DFT results

compound & space group & system & functional & result \\
\hline
rhombohedral Lu2O3 & #167 & - & r²SCAN & magnetic moment per atom 0.00 μB per atom \\
trigonal Ge2InS(0001) surface & #164 & - & r2SCAN+rVV10 & γ_surf 0.14 J/m^2 \\
triclinic B4Be2GeO28Si5Sr8 & #1 & - & r²SCAN & bulk modulus B 108 GPa \\
triclinic Cs7Li4O16Ta4Tl(100) surface & #1 & - & r²SCAN & γ_surf 0.17 J/m^2 \\
orthorhombic GeNb & #62 & - & PBEsol & formation energy -0.32 eV atom⁻¹ \\
TlBaLaSc2Se2S4 & Cc & temperature: 300 & Boltzmann equation in PET-MAD, on a structure that the potential relaxed and DFT didn't & MLIP-BTE fraction of phonon thermal conductivity arising from intermode tunneling at 300 K 52.66 %; relative contribution of four-phonon processes to the scattering of heat-carrying modes at 300 K, from the Boltzmann transport equation with a machine-learned potential 11.4 %; Λ_50 at 300 K (phonon BTE, MLIP) 4.3 nm; κ_L along a at 300 K (MLIP, BTE) 0.57 W m⁻¹ K⁻¹; κ_lat along the b axis at 300 K from the phonon Boltzmann equation with a machine-learned potential 0.37 W m⁻¹ K⁻¹; lattice thermal conductivity κ_L in the c direction at 300 K from the phonon BTE with a machine learning interatomic potential 0.53 W m⁻¹ K⁻¹ \\
orthorhombic Au2Zn3(100) surface & #43 & - & r2SCAN+rVV10 & WF 4.74 eV \\
monoclinic GaGe3Li3Mo2Nb2Ru4 & #8 & - & HSE06 & formation energy -0.44 eV atom⁻¹ \\
orthorhombic MoO4W & #65 & - & r2SCAN+U & magnetic moment per atom 0.67 μB per atom \\
tetragonal Cd2STe(001) surface & #122 & - & r²SCAN & γ_surf 0.43 J/m^2 \\
KSr3Ti2Ta2O12 & P4/mmm & (201) surface & r²SCAN & γ_surf 1.32 J/m^2 \\
orthorhombic BiLaO6Te & #19 & - & r²SCAN & density 7.07 g/cm³; cohesive energy of the solid 4.82 eV atom⁻¹ \\
HfVO4 & Pca21 & temperature: 300 & r2SCAN+U & relative weight of four-phonon processes in the scattering of heat-conducting phonons at 300 K (r2SCAN+U Boltzmann transport) 5.0 %; mean free path at which the normalized cumulative κ_ph reaches 0.5 at 300 K in r²SCAN+U BTE calculations 15.3 nm \\
Ba3Al2O5Te & P213 & - & r²SCAN & bulk modulus B 70 GPa \\
MoB2S4 & R-3m & - & r2SCAN+rVV10 & r2SCAN BTE mean free path Λ_50 at 50% thermal conductivity accumulation at 300 K 167.2 nm; isotopically pure average lattice thermal conductivity at 300 K (r2SCAN, BTE) 107.35 W m⁻¹ K⁻¹; τ_4ph⁻¹/τ_tot⁻¹ for heat-carrying modes (r2SCAN-BTE, T = 300 K) 3.0 % \\
orthorhombic B2MoNi(210) surface & #62 & NSP calculation & r²SCAN & γ_surf 2.52 J/m^2 \\